## OH⁻-mediated Si–N bond scission in the SiCN model cluster SiF3-NHCH3 in water, 3 extra explicit H2O, [etchant] = 1 M, associative pathway
ωB97M-V/C-PCM//B3LYP-D4 results
remark: this method missed its lab check
complexation free energy at 25 °C (reactant complex minus separated reactants): 34.7 kJ mol⁻¹
activation free energy from the separated reactants to the first transition state (Si–O bond formation) at 25 °C: 34.2 kJ mol⁻¹
free-energy difference at 25 °C (first intermediate, an adduct, minus separated reactants): 12.0 kJ mol⁻¹
relative free energy at 25 °C of the adduct formed as the second intermediate, with the sum of the isolated reactants set to zero: -70.6 kJ mol⁻¹
Gibbs free energy of TS3 (3 H transfers) relative to the separated reactants at 25 °C: -27.8 kJ mol⁻¹
Gibbs free energy change for forming the third intermediate (adduct) from the isolated reactants at 25 °C: -73.1 kJ mol⁻¹

## H2F3⁻-mediated Si–N bond scission in the SiCN model cluster Si(CH2SiH3)(OH)2-NHSiH3 in water, 3 extra explicit H2O, [etchant] = 1 M, associative pathway
ωB97M-V/C-PCM//B3LYP-D4 results
remark: this method missed its lab check
complexation free energy at 25 °C (reactant complex minus separated reactants): 42.2 kJ mol⁻¹
activation free energy from the separated reactants to the first transition state (Si–F bond formation) at 25 °C: 63.5 kJ mol⁻¹
Gibbs free energy of the intermediate (adduct) relative to the separated reactants at 25 °C: 7.2 kJ mol⁻¹
G_rel of the product complex (25 °C, reference: infinitely separated reactants): -25.5 kJ mol⁻¹

## Si diffusion along the Σ5 (210)[001] symmetric tilt grain boundary in bcc W
r2SCAN meta-GGA results
remark: this method missed its lab check; may depend on the cell's width
activation energy for diffusion along [001] (including any defect formation energy): 3.56 eV
activation energy difference relative to bulk diffusion, along the easiest direction: -1.70 eV
Q_gb,min − Q_bulk + E_seg: -3.99 eV

## interfacial As dangling bond backed by three Ga, with F added, in HfO2/GaAs(110), depth 1.1 Å in GaAs, interface 2 = lower (110) GaAs face meeting HfO2
HSE06 hybrid DFT results
remark: one site in one model; one charge is only metastable; a lower structure may be missing; the passivant also bonds to other atoms; the passivant doesn't stay bonded at the defect; the defect moves or rebonds away from this site; a nearby site is lower; a lower state of another sort isn't counted; its depth differs with its charge; this method missed its lab check
0/-1 trap level above the GaAs valence band edge: -1.54 eV

## cubic BeSe (beryllium selenide) [F-43m, No. 216], pure shear stress on the (111) plane in the [11-2] direction
HSE06 on r2SCAN geometries results
remark: the same calculation in r2SCAN missed its lab check; another distortion may set in much earlier
ideal shear strength τ_max (estimated at the strain where the r2SCAN stress peaks): 9.75 GPa

## bare Ni(111), ordered monolayer of the thiol C6HF5S (R-SH → RS* + ½ H2, R = pentafluorophenyl), 3.85 molecules per nm², 2 per cell
r2SCAN+rVV10 on rev-vdW-DF2 geometries results
remark: this kind of calculation missed its lab check; such changes were mostly too negative
work-function modification Δϕ due to the coating: 0.03 eV

## heavily doped ZnTe (F-43m) with 1.56% substitution of Te by Sb ([Sb] = 2.8×10²⁰ cm⁻³), neutral dopants in a periodic supercell, undoped r2SCAN+rVV10 lattice parameters
r2SCAN meta-GGA results
remark: the same calculation in HSE06 missed its lab check
SOC correction to m*_opt for the undoped host with rigid bands filled to the same hole density: 6 %

## bond-breaking step that turns adsorbed SiF3I into adsorbed SiF3 plus iodine adatom on Co/Si-terminated CoSi2(110)
rev-vdW-DF2 results
remark: this method missed its lab check
reaction barrier measured from the adsorbed reactant: 0.30 eV
transition-state level on the energy profile, with the gas-phase reactant as zero: -0.20 eV